Computed values

Task: estimate the r²SCAN result for Nb3InO9 [P6mm] (on the lattice of W3InO9).
Answer: density of electronic states g(E) within roughly 0.4 eV on either side of the Fermi level 0.404 states/eV per atom

Task: estimate the N12 result for Co2B [I4/mcm] (no spin).
Answer: density of electronic states g(E) within roughly 0.4 eV on either side of the Fermi level 1.650 states/eV per atom and energy relative to the ferromagnetically initialized state 53.23 meV per Co atom

Q: What does HSE06 give for Mg4Ag4Bi3Sb [I4mm]?
A: The density of electronic states g(E) within roughly 0.4 eV on either side of the Fermi level is 0.152 states/eV per atom.

Q: What does vdW-DF-C09 give for Y4Ge2SeS [R3m]?
A: The density of electronic states g(E) within roughly 0.4 eV on either side of the Fermi level is 0.390 states/eV per atom.

Task: estimate the BEEF-vdW result for W2CrTe4Se2 [P3m1] (collinear AFM, moments changing sign from one (10-10) plane to the next).
Answer: density of electronic states g(E) within roughly 0.4 eV on either side of the Fermi level 0.364 states/eV per atom and largest atomic spin magnetic moment 2.148 μB

Task: estimate the r2SCAN+SOC result for intermetallic Zr4MoGa3 [I4/mcm] (4 GPa).
Answer: density of electronic states g(E) within roughly 0.4 eV on either side of the Fermi level 0.845 states/eV per atom

Q: What does LDA give for Pt3Ni2CuAl6 [Cmmm]?
A: The density of electronic states g(E) within roughly 0.4 eV on either side of the Fermi level is 0.345 states/eV per atom.

Q: What does PBEsol give for intermetallic Mn2RuSn [F-43m] (parallel magnetic moments)?
A: The density of electronic states g(E) within roughly 0.4 eV on either side of the Fermi level is 1.267 states/eV per atom, the degree of spin polarisation around EF is -9.15 % and the largest atomic spin magnetic moment is 3.102 μB.

Task: estimate the r2SCAN+D3(BJ) result for tantalum vanadium sulfide (TaVS4) [C2/m].
Answer: density of electronic states g(E) within roughly 0.4 eV on either side of the Fermi level 0.257 states/eV per atom, degree of spin polarisation around EF -48.04 % and largest atomic spin magnetic moment 1.296 μB

Task: estimate the vdW-DF3-opt2 result for In2Al2SeS3 [C2/m].
Answer: density of electronic states g(E) within roughly 0.4 eV on either side of the Fermi level 0.081 states/eV per atom

Task: estimate the SOGGA result for Hf4NbS8Te2 [P3m1] (uniaxial strain ∥ [11-20]: +2%).
Answer: density of electronic states g(E) within roughly 0.4 eV on either side of the Fermi level 0.306 states/eV per atom

Task: estimate the r²SCAN result for intermetallic IrCo5Ni [Cmmm] ((100)-plane biaxial strain: +1%).
Answer: density of electronic states g(E) within roughly 0.4 eV on either side of the Fermi level 0.915 states/eV per atom, degree of spin polarisation around EF -50.12 % and largest atomic spin magnetic moment 2.019 μB